First-principles data

[Boltzmann equation in r²SCAN] K2B2S5 (Pbcn), temperature: 300 (remark: relaxed again to a volume 9% smaller than its try's): κl,avg at room temperature (r²SCAN) = 0.47 W/m-K, lattice contribution to the thermal conductivity along the least conducting axis at room temperature, calculated by solving the BTE with the r²SCAN functional = 0.46 W/m-K, κph anisotropy ratio (max/min, 300 K, r2SCAN-BTE) = 1.09, mean ratio of phonon line width to phonon frequency at room temperature (DFT-BTE, r2SCAN) = 7.76 %, r2SCAN BTE coherent share of κ_lat at room temperature = 48.62 %
[DFT-r2SCAN] cubic Ga3Al (Pm-3m, #221): root-mean-square band velocity at EF = 16.03 10⁵ m/s, plasma frequency along the a axis = 12.13 eV, plasma frequency for light polarized along b = 12.13 eV, unscreened plasma frequency along c = 12.13 eV
[r²SCAN, from the optical spectrum] double perovskite strontium iron molybdate (I4/m, #87): Drude plasma frequency = 2.86 eV
[DFT-r2SCAN] cubic Pd2InSn (Fm-3m, #225), (111)-oriented surface: work function = 4.63 eV
[r²SCAN+rVV10] triclinic Ge4Se3S (P-1, #2): crystallographic density Dx = 5.04 g cm⁻³, energy relative to the most stable decomposition products = 31 meV atom⁻¹, cohesive energy = 3.65 eV/atom
[r²SCAN+rVV10] orthorhombic K4AuO (Cmcm, #63), (061)-oriented surface (remark: perhaps lowered by a distortion): surface energy γ = 0.23 J/m2
[r²SCAN+rVV10] monoclinic Hg2Zn3Se5 (C2, #5): crystallographic density Dx = 6.65 g cm⁻³, energy relative to the most stable decomposition products = 16 meV atom⁻¹, cohesive energy = 2.59 eV/atom
[Boltzmann equation in PET-MAD, on a structure that the potential relaxed and DFT didn't] Li2CuInP2 (P-4m2), temperature: 300: average phonon thermal conductivity at room temperature from Boltzmann transport with an ML potential = 3.30 W/m-K, lattice thermal conductivity along the most conductive direction at room temperature from the Boltzmann transport equation with a machine-learned potential = 3.64 W/m-K, LTC in the most thermally resistive direction at room temperature from the phonon Boltzmann equation with MLIP force constants = 2.62 W/m-K, κph anisotropy ratio (max/min, 300 K, MLFF + BTE) = 1.39, Tr(κL)/3 of the isotope-pure crystal at room temperature from the phonon Boltzmann equation with an ML interatomic potential = 3.33 W/m-K, MLIP-BTE average phonon linewidth normalized by frequency at room temperature = 5.21 %
[r²SCAN+rVV10] Fe2Se3S (P21), (102) surface, no spin: surface energy γ = 1.34 J/m2
[r²SCAN+rVV10] orthorhombic AuGa (Pnma, #62), (100)-oriented surface: work function = 4.58 eV
[DFT-r2SCAN] orthorhombic barium metasilicate (P2_12_12_1, #19): bulk elastic modulus = 61 GPa
[DFT-r2SCAN] Ga2Al2Sb3As (C2), (30-1) surface: surface energy γ = 0.64 J/m2